Computed values

compound	system	theory	remark	IP_vert [eV]	IE_ad [eV]	electron affinity at the fixed neutral geometry [eV]
gaseous Ru(CNMe)	name: (methyl isocyanide)ruthenium	B2GP-PLYP-D3(BJ)//ωB97X-D3(BJ)	not checked against measurements	6.49	6.37	0.38